Simulation summary

Formula  Symmetry  Case  Theory  Remark  Work function Φ [eV]
Co4ZnGa3  R-3m  (11-20) surface, 10.0 Å film  LDA  -  5.08
Ag4Al3  Immm  (100) surface, 4.6 Å film  HSE  -  4.32
(110)-oriented Au2AgZn surface  P4/mmm  slab thickness = 4.2 Å  WC  doubtful  4.59
(001)-oriented silver trifluoride surface  Pnma  slab thickness = 8.4 Å  GGA-PBEsol  -  8.58
(110)-oriented Ti2MoAu surface  Fm-3m  slab thickness = 6.7 Å  r²SCAN  -  4.44
Y2Pd2In  -  (100)-oriented slab, ~8 Å thick  vdW-DF2  -  3.64
(11-20)-oriented VMoN2 surface  P-6m2  slab thickness = 8.4 Å  r²SCAN  -  4.39
PtNi2  -  (010)-oriented slab, roughly 11 Å in thickness, outermost Ni sites occupied by Pd  HSE  doubtful: the cells may be in different spin or electronic states, so their differences needn't come from the stated change  5.15
(10-10)-oriented NbAu2 surface  P6/mmm  slab thickness = 8.0 Å  GGA-PBEsol  -  5.34
Pt3Se4Te2  -  neutral Se vacancy defect (site 1 of 4) in a sheet, cell size N_atoms = 27  LDA  doubtful  4.93
(11-20)-oriented YSc2N surface  R-3m  slab thickness = 6.5 Å  GGA-PBEsol  -  3.10
(110)-oriented La2AsSe surface  P4/mmm  slab thickness = 6.1 Å  optB88-vdW  -  2.95
(010)-oriented ScZr4In surface  Cmmm  slab thickness = 21.2 Å  HISS  -  3.90
(001)-oriented α-NaHg surface  -  slab thickness = 5.1 Å  LDA  doubtful  2.95
(110)-oriented MoCo3Al2 surface  P4/mmm  slab thickness = 7.7 Å  r²SCAN  -  4.76
(101)-oriented Cu4Al surface  I4/m  slab thickness = 9.2 Å  r²SCAN  -  4.41
(100)-oriented HfGaAl surface  P4/nmm  slab thickness = 7.7 Å  LDA  -  4.40
(100)-oriented chromium diarsenide surface  C2/m  slab thickness = 7.6 Å  r²SCAN  doubtful  4.68
(100)-oriented SrAuCuSi2 surface  I-4m2  slab thickness = 6.4 Å  r²SCAN  -  3.83
(100)-oriented IrGe surface  Pnma  slab thickness = 13.9 Å  SOGGA  -  4.78
(110)-oriented TiMnCoGe surface  F-43m  slab thickness = 4.1 Å  r²SCAN  doubtful  4.25
Sc3SeS2  Immm  (100) surface, 5.5 Å film  HSE12s  -  2.75
(100)-oriented SrCu2As2 surface  P4/nmm  slab thickness = 6.4 Å  GGA-PBEsol  -  4.10
(110)-oriented cobalt(II) chromate surface  Cmcm  slab thickness = 4.5 Å  GGA-PBEsol  doubtful  6.09